DFT results

We ran r2SCAN+SOC on selenium substituting for tellurium (Se$_{\mathrm{Te}}$) in InNi$_{5}$Te [P4/mmm, no. 123] (1 of 4 replaced) and found that its average DOS within approximately ±0.4 eV of the Fermi level is 0.594 states/eV per atom.
We ran r2SCAN meta-GGA on a neutral vacant cobalt site (Va$_{\mathrm{Co}}$) (site 3 of 4) in Al$_{2}$Co$_{9}$Nb [P4/mmm, no. 123] (48-atom host supercell) and found that its average DOS within approximately ±0.4 eV of the Fermi level is 0.795 states/eV per atom, its spin polarisation near the Fermi level is -66.68 %, its M$_{tot}$ per cell is 40.34 Bohr magnetons and its largest local spin magnetic moment μ$_{spin}$ is 1.776 Bohr magnetons.
When the neutral carbon interstitial (C$_{\mathrm{i}}$) in RhBa$_{2}$ [P$\bar{3}$m1, no. 164] (36-atom host supercell) is calculated with r2SCAN+SOC, the average DOS within approximately ±0.4 eV of the Fermi level is 0.584 states/eV per atom.
We ran DFT (PBEsol) on Ge substituting for Ga (site 3 of 3) in FeIr6Ga5 [C2/m] (1 in 10) and found that its average DOS within approximately ±0.4 eV of the Fermi level is 0.689 states/eV per atom, its spin polarisation near the Fermi level is -39.13 %, its M$_{tot}$ per cell is 7.909 Bohr magnetons and its largest local spin magnetic moment μ$_{spin}$ is 3.074 Bohr magnetons.
We ran r2SCAN+D3(BJ)-ATM on a neutral vacant antimony site (Va$_{\mathrm{Sb}}$) (5-fold site) in SnPd$_{4}$Sr$_{2}$Sb$_{3}$ [P$\bar{4}$m2, no. 115] (30-atom host supercell) and found that its average DOS within approximately ±0.4 eV of the Fermi level is 0.437 states/eV per atom.
When RuIr [P-6m2] is calculated with r2SCAN meta-GGA, the average DOS within approximately ±0.4 eV of the Fermi level is 0.885 states/eV per atom.
We ran MS-PBEl on bismuth substituting for antimony (Bi$_{\mathrm{Sb}}$) in Pt$_{7}$MgSb$_{2}$P$_{2}$ [C2/m, no. 12] (1 of 8 replaced) (remark: doubtful) and found that its average DOS within approximately ±0.4 eV of the Fermi level is 0.383 states/eV per atom.
We ran HSE06+D3(BJ) on the neutral copper interstitial (Cu$_{\mathrm{i}}$) in W$_{3}$TaS$_{7}$Se [Pm, no. 6] (24-atom host supercell) and found that its average DOS within approximately ±0.4 eV of the Fermi level is 0.101 states/eV per atom.
We ran DFT (PBEsol) on RhOsBaP$_{2}$ [I$\bar{4}$m2, no. 119] and found that its average DOS within approximately ±0.4 eV of the Fermi level is 0.399 states/eV per atom.
We ran HSE06 hybrid DFT on neutral antisite iron on the gold sublattice (Fe$_{\mathrm{Au}}$) in AuFe$_{2}$Hf$_{5}$ [I4/mcm, no. 140] (32-atom host supercell) and found that its average DOS within approximately ±0.4 eV of the Fermi level is 0.664 states/eV per atom.
We ran r2SCAN meta-GGA on Zn$_{8}$AgSc$_{3}$ [P3m1, no. 156] and found that its average DOS within approximately ±0.4 eV of the Fermi level is 0.530 states/eV per atom.
When carbon substituting for nitrogen (C$_{\mathrm{N}}$) (site 4 of 4) in Ti$_{2}$ZrN$_{3}$ [P$\bar{3}$m1, no. 164] (1 of 24 replaced) is calculated with DFT (PBEsol), the average DOS within approximately ±0.4 eV of the Fermi level is 0.371 states/eV per atom.